{"compound": "CoSBr", "space_group": "C2/m", "system": "sheet, 2 layers", "method": "rev-vdW-DF2", "ionization energy [eV]": 5.68}
{"compound": "wolframite-type ScNbO₄", "space_group": "P2/c", "system": "Pb_{Sc}, 1-in-4 replacement", "method": "PET-OMat-S (machine-learned potential)", "substitution energy [eV]": 7.26}
{"compound": "Rb2MnCu2Te4", "system": "(110) film, about 8 Å thick (on the ordered crystal's own axes), with Se for the outermost Te", "method": "DFT-PBEsol", "mean distance to the nearest neighbour [Å]": 2.664, "height between the outermost atoms [Å]": 7.537, "distance from a replaced site to the nearest atom of the rest of the film [Å]": 2.250}
{"compound": "V₄CP₂N", "space_group": "P3̄m1", "system": "v_{N}⁰, pure-element reservoirs, 32-atom supercell", "method": "DFT (r2SCAN)", "formation energy [eV]": 1.61}
{"compound": "Mg6AgGa", "space_group": "Fmmm", "method": "PET-OMat-S (machine-learned potential)", "volume [Å³/atom]": 21.0}
{"compound": "YSbS₃", "space_group": "P2₁/m", "system": "(010)-oriented surface, slab thickness = 12.2 Å", "method": "DFT (r2SCAN)", "surface energy [J/m2]": 0.49}
{"compound": "TiV₂Mn", "space_group": "Immm", "method": "SevenNet-0 (machine-learned potential)", "remark": "doubtful: it relaxed to a cell whose proportions differ from the given one's by over 8%", "lowest optical phonon at the zone centre (negative if imaginary) [cm⁻¹]": 142.2}
{"compound": "TiS₂", "space_group": "P6₃mc", "system": "sheet, 1-layer", "method": "rVV10", "electron affinity [eV]": 5.84}
{"compound": "CdZn₄Se₄Te", "space_group": "R3m", "system": "(112̄0)-oriented surface, slab thickness = 6.1 Å", "method": "HISS+SOC", "electron affinity [eV]": 3.40}
{"compound": "FeSi", "space_group": "Pm3̄m", "system": "Re_{Fe}, 1-in-16 replacement", "method": "DFT (r2SCAN)", "lattice constant a [Å]": 2.746, "mean distance from the doped site to its 8 nearest neighbours [Å]": 2.431, "change in volume per atom [%]": 2.125}
{"compound": "La₃Al₂", "space_group": "P4/mbm", "method": "SCAN+rVV10", "density of states within about 0.4 eV of the Fermi level [states/eV per atom]": 1.132}
{"compound": "Ga₄BAs₅", "space_group": "I4̄", "system": "Ga_{B}⁰, pure-element reservoirs, 40-atom supercell", "method": "AM05", "remark": "doubtful: it includes the strain energy of another functional's geometry", "formation energy [eV]": -0.49}
{"compound": "MnIr₃Al₂", "space_group": "P3̄m1", "system": "Ge_{Al}, 1-in-12 replacement", "method": "DFT (r2SCAN)", "lattice constant a [Å]": 4.252, "lattice constant c [Å]": 5.228, "mean distance from the doped site to its 8 nearest neighbours [Å]": 2.589, "change in volume per atom [%]": 0.366}
{"compound": "Ag₈Cu", "space_group": "R3̄", "system": "(0001)-oriented surface, slab thickness = 13.8 Å", "method": "PET-MAD-S 1.6 (machine-learned potential)", "surface energy [J/m2]": 0.91}
{"compound": "VCr₂Mn", "space_group": "F4̄3m", "method": "DFT-PBEsol", "remark": "without LO-TO splitting", "highest zone-center phonon frequency [cm-1]": 300}
{"compound": "ordered Hg₀.₅Zn₀.₅Se", "space_group": "Cm", "system": "(010)-oriented surface, slab thickness = 10.3 Å", "method": "HISS", "calculated smallest direct gap [eV]": 2.027}
{"compound": "Au6Ag5Cu", "space_group": "Immm", "system": "(001) surface, 6.1 Å film", "method": "HSE12s", "remark": "doubtful", "density of states within about 0.2 eV of the Fermi level [states/eV per atom]": 0.321}
{"compound": "SrBaCdPbTe₄", "space_group": "P1̄", "method": "hybrid DFT (HSE06)", "remark": "doubtful: it includes the strain energy of another functional's geometry", "energy of mixing from SrBa2PbTe4 and SrCd2PbTe4 in the P2/m structure [meV/atom]": 50.12}
{"compound": "Ca₂MgS₃", "space_group": "P3̄m1", "system": "Cl_{S} (next to 6 Ca), 1-in-12 replacement", "method": "DFT (r2SCAN)", "remark": "doubtful", "net spin moment of the cell [μB]": 0.320, "largest spin moment on one atom [μB]": 0.017}
{"compound": "Ti3CoZn2", "space_group": "P4/mmm", "method": "PBEsol+SOC", "density of states within about 0.4 eV of the Fermi level [states/eV per atom]": 0.975}
{"compound": "Pb4S2SeTe", "space_group": "R-3m", "method": "DFT-PBEsol", "elastic constant C33 [GPa]": 76.25, "elastic constant C44 [GPa]": 48.20, "Poisson's ratio (Hill average)": 0.264, "longitudinal speed of sound in a polycrystal [km/s]": 3.413, "transverse speed of sound in a polycrystal [km/s]": 1.932, "elastic Debye temperature [K]": 210.3}
{"compound": "Ti3NbN", "space_group": "Pm-3m", "system": "neutral N vacancy, 35-atom cell", "method": "r²SCAN+D3(BJ)+SOC", "density of states within about 0.4 eV of the Fermi level [states/eV per atom]": 0.707}
{"compound": "PdCoIn₄", "space_group": "P4/mmm", "method": "DFT (LDA)", "volume [Å³/atom]": 19.6}
{"compound": "Y₄SiSe₃", "space_group": "I4/mmm", "method": "MACE-MPA-0 (machine-learned potential)", "bulk modulus [GPa]": 72}